cubic PtAl in P2_13, free-standing (100) slab, 1.22 nm thick,, 10 atomic layers, both faces Al/Pt-terminated and cut 0.92 Å above the next Al/Pt layer
functional: PBEsol on rescaled r²SCAN geometries
remark: this method missed its lab check on elements' work functions
work function: 4.54 eV

the reaction Ru(acac)3* + O* → Ru(acac)2* + CH3C(O)2CHC(CH3)O* on Ru(10-11), acac: acetylacetonate
functional: r²SCAN+rVV10//rev-vdW-DF2
remark: the same calculation in rev-vdW-DF2 missed its lab check; close to its periodic image, so may depend on the cell's size; the barrier may be far too high, as the path may not begin at the reactant's lowest pose; only an estimate, as no saddle converged
activation barrier from the separately adsorbed reactants: 2.58 eV

diamond-cubic Ge in Fd-3m, Y on Ge's site, charge -1, Y relaxed off the site, no free-carrier scattering
functional: HSE06 (partly with r²SCAN force constants) + T-matrix and Boltzmann transport
remark: the same calculation in r2SCAN missed its lab check on dopants that give free carriers; from a small supercell, whose images affect the defect strongly; rough, as an atom is too loosely held to be harmonic
lattice thermal conductivity at 300 K (1e17 defects/cm³): 65.9 W/(m K)
lattice thermal conductivity at 300 K (1e18 defects/cm³): 62.5 W/(m K)
lattice thermal conductivity at 300 K (1e19 defects/cm³): 49.0 W/(m K)
lattice thermal conductivity at 300 K (1e20 defects/cm³): 23.4 W/(m K)

the reaction SiH3N(C(CH3)(NCH3))(CH3)* → Me-amd* + SiH3* on Ru/Si-terminated CsCl-type RuSi(110), Me-amd: N,N'-dimethylacetamidinate
functional: harmonic transition-state theory on rev-vdW-DF2
remark: this method missed its lab check on barriers; it probably has a faster way to split
log10 of the forward rate constant in s⁻¹ (200 °C): 5.5
log10 of the forward rate constant in s⁻¹ (300 °C): 6.7
log10 of the forward rate constant in s⁻¹ (400 °C): 7.6
log10 of the backward rate constant in s⁻¹ (300 °C, per site at unit coverages): 4.9
log10 of the reaction probability per collision from the gas (300 °C): 0.0